Computed values

Within optB86b-vdW on r²SCAN geometries, Ti-vacancy-assisted migration of Ti-site Ge in Ti2CN [I41/amd] (an ordered alloy) (remark: the same calculation in r2SCAN missed its lab check) is found to have an Ea for diffusion at constant cv of 3.71 eV.